First-principles data

TiRu(100) contact to La2SiO5(010) by r²SCAN+rVV10 with HSE06 band edges (remark: this method failed a lab check: a barrier's change between two metals on one substrate) → electron barrier 1.12 eV, hole barrier 5.12 eV
Fe3Al2Si4(001) contact to HfS2(0001) by r²SCAN+rVV10 with HSE06 band edges (remark: this method failed a lab check: a barrier's change between two metals on one substrate) → electron barrier 0.23 eV, hole barrier 1.61 eV
IrO2/InAs(110) contact by r²SCAN with HSE06 band edges (remark: this method failed a lab check: a barrier's change between two contacts on one III–V crystal; this method failed a lab check: a barrier's change between two nitrides or other such compounds on Si or Ge) → electron barrier -0.43 eV, hole barrier 0.68 eV
YRh on 3C-SiC(001) by r²SCAN with HSE06 band edges (remark: this method failed its lab check) → electron barrier 0.77 eV, hole barrier 1.45 eV
Ti2Se(010) contact to Ag2SiS3(10-1) by r²SCAN+rVV10 with HSE06 band edges (remark: this method failed a lab check: a barrier's change between two metals on one substrate) → electron barrier 0.70 eV, hole barrier 1.81 eV
Nb2AlC(0001) contact to cubic C(111) by r²SCAN+rVV10 with HSE06 band edges (remark: this method failed a lab check: a barrier's change between two metals on one substrate) → electron barrier 4.45 eV, hole barrier 0.86 eV
Be(0001) coating on β-gallia-type Al2O3(100) by r²SCAN+rVV10 with HSE06 band edges → electron barrier 4.02 eV
Zr3Au/SiGe(001) contact by r²SCAN with HSE06 band edges (remark: this method failed its lab check) → electron barrier 0.43 eV, hole barrier 0.61 eV
Pb(001) coating on zinc blende-type SiC(110) by r²SCAN+rVV10 with HSE06 band edges → electron barrier 0.56 eV
NiSi/Si(001) contact, with Sb segregated at the interface by r²SCAN with HSE06 band edges (remark: this method failed its lab check) → electron barrier 0.44 eV, hole barrier 0.67 eV
Sb/β-Ga2O3(001) contact by r²SCAN with HSE06 band edges (remark: this method failed its lab check) → electron barrier 0.79 eV, hole barrier 3.40 eV
PtSi/Si(110) contact, with Se segregated at the interface by r²SCAN with HSE06 band edges (remark: this method failed its lab check) → electron barrier 0.21 eV, hole barrier 0.91 eV
hexagonal Co(10-10) contact to SrHCl(001) by r²SCAN+rVV10 with HSE06 band edges (remark: this method failed a lab check: a barrier's change between two metals on one substrate) → electron barrier 1.90 eV, hole barrier 3.15 eV
Cr(110) coating on BaF2(111) by r²SCAN+rVV10 with HSE06 band edges → electron barrier 2.46 eV
NiSi(100)/Si(111) interface with interstitial H, 1.3×10¹⁴ per cm² by DFT-r2SCAN (remark: an idealized interface; this method failed its lab check) → electron barrier 0.28 eV, hole barrier 0.49 eV
a-AlLuO3/GaSb stack by r²SCAN with hybrid band edges (remark: a learned potential made the glass; this method failed its lab check) → electron barrier 2.304 eV, hole barrier 3.576 eV
Zr(0001) contact to La2Si2O7(011) by r²SCAN+rVV10 with HSE06 band edges (remark: this method failed a lab check: a barrier's change between two metals on one substrate) → electron barrier 2.51 eV, hole barrier 4.44 eV
AuSn on β-Ga2O3(100) by r²SCAN with HSE06 band edges (remark: this method failed its lab check) → electron barrier 0.58 eV, hole barrier 3.61 eV
PdTe on 3C-SiC(001) by r²SCAN with HSE06 band edges (remark: this method failed its lab check) → electron barrier 0.63 eV, hole barrier 1.59 eV
PtGe2/Ge(111) contact by r²SCAN with HSE06 band edges → electron barrier 0.71 eV, hole barrier -0.06 eV
YGa2/Ge(001) contact by r²SCAN with HSE06 band edges (remark: this method failed its lab check) → electron barrier 0.35 eV, hole barrier 0.31 eV
TiSi2(111) (Fddd) contact to AlInP2(100) [zincblende (110)] by r²SCAN+rVV10 with HSE06 band edges (remark: this method failed a lab check: a barrier's change between two metals on one substrate) → electron barrier 0.86 eV, hole barrier 1.32 eV
ScSn2/Ge(110) contact by r²SCAN with HSE06 band edges (remark: this method failed its lab check) → electron barrier 0.30 eV, hole barrier 0.35 eV
amorphous Nb0.9Ta0.1O2.5 on GaN by r²SCAN with hybrid band edges (remark: a learned potential made the glass; this method failed a lab check: barrier for electrons) → electron barrier 0.926 eV